Computed values

Crystal & Symmetry & Method & Remark & Formation energy referenced to the Pmm2 phases of Hg2Br3I and Hg2Cl3I [meV/atom] \\
\hline
Hg4Br5ClI2 & Fmm2 & rVV10 & doubtful: the cell and its end members may not have kept one structure & 1.399 \\